We ran r²SCAN on Al impurity in tungsten mononitride (WN) (space group Pm-3m) (rich limits from the elemental reference phases or the onset of spontaneous vacancy formation, neglecting secondary compound phases) (remark: not checked against measurements; this route is in doubt) and found that its equilibrium interstitial diffusion activation energy Q in the W-rich limit, measured from its lowest-energy site is 7.40 eV and its equilibrium interstitial diffusion activation energy Q in the N-rich limit, measured from its lowest-energy site is 7.40 eV.

When an O atom (neighbours Zn at 1.91 Å (which has 4 O), Zn at 1.99 Å (3 O), In at 2.10 Å (6 O), Zn at 2.13 Å (5 O); 2.97 Å from the defect) at interstitial H (charge -1; as H on metal; nearest metals Zn at 1.6 Å, Zn at 1.7 Å, Ga at 2.8 Å, Zn at 3.3 Å and Ga at 3.3 Å) in In-Ga-Zn oxide (amorphous, 2:1:2 metal atomic ratio) is calculated with LAK ΔSCF on r2SCAN geometries (remark: not checked against measurements; a learned potential made the glass; usually not the lowest form at this charge; without the cell's charged background, about 0.2 eV higher per unit of positive charge), the ΔE_B(O 1s) with respect to the pristine-film O average is 0.08 eV.

When the recoil ejection of O from the surface of bare α-quartz SiO2(0001), closed by siloxane bridges (kick along the outward normal to the O atom, which has 2 O-Si bonds to the surface and is outermost, 1.44 nm² cell at 0 K) is calculated with RPBE on r2SCAN geometries (remark: not checked against measurements), the E_removal (neutral O to infinite separation, unrelaxed) is 8.29 eV.

When O at the coincidence interface of Ir(111) with Ti(0001) (most stable site, one solute atom per 1.02 nm², matched at 16:13 surface cells, rotated by 13.9°, Ti strained by 2.7% and 2.7%) is calculated with r²SCAN (remark: an idealized interface, with no sites tried inside the Ti; the interface's composition is only metastable; a lower structure may exist; a lower, rearranged form isn't counted), the minimum O-Ti distance from the solute is 1.89 Å and the Voronoi volume of the O solute is 11.0 Å³.

We ran r²SCAN on interstitial Mg at the 30° Shockley partial in Si (space group Fd-3m) (Burgers vector 1/6⟨112⟩, line along ⟨110⟩, glide plane (111), core structure: glide set, with its core atoms paired along the line, one defect per 15.4 Å of line) (remark: this method missed its lab check) and found that its dislocation binding energy for a Fermi level 0.14 eV above the valence band maximum, positive if attractive is 0.98 eV and its dislocation binding energy for a Fermi level 0.73 eV above the valence band maximum, positive if attractive is 1.36 eV.

We ran LAK on r2SCAN geometries on a Ga atom (bonded to 4 O; 3.73 Å from the defect) at interstitial H (charge +1; as a hydroxyl; nearest metals Ga at 2.4 Å, In at 2.6 Å, In at 2.9 Å, Zn at 3.0 Å and Ga at 3.1 Å) in amorphous In-Ga-Zn oxide (In:Ga:Zn = 2:3:1) (remark: such values missed their lab check; a learned potential made the glass; includes a lasting rearrangement of the glass) and found that its ⁷¹Ga quadrupolar coupling constant C_Q is -20.2 MHz.

When interstitial carbon just below the Co/Si-terminated (100) surface of CoSi (most stable subsurface site at depths of 2.15 to 4.3 Å, 1.3 C per nm²) is calculated with rev-vdW-DF2, the maximum atomic displacement d_max in the host is 0.66 Å and the E_strain(host) is 1.72 eV.

When the reaction O-H* + SiMe3(NMe2) → O-SiMe3* + HNMe2 (SiMe3(NMe2) = (dimethylamino)trimethylsilane) on amine-functionalized monoclinic HfO2(001) bearing 3.8 bridging NH2 and 3.8 bridging OH groups per square nanometer (1.06 nm² surface unit cell, gas-phase pressure of 10 Pa) is calculated with transition-state theory on rev-vdW-DF2//r2SCAN+rVV10 (remark: this method missed its lab check on sticking probabilities; a lower path may exist; the slab has a lower form; with estimated vibrations), the log10 of the site-normalized net reaction rate in s⁻¹ at 150 °C, with competing channels neglected is -20.8, the log10 of the site-normalized net reaction rate in s⁻¹ at 250 °C, with competing channels neglected is -17.3, the log10 of the site-normalized net reaction rate in s⁻¹ at 350 °C, with competing channels neglected is -14.9 and the log10 of the site-normalized net reaction rate in s⁻¹ at 450 °C, with competing channels neglected is -13.2.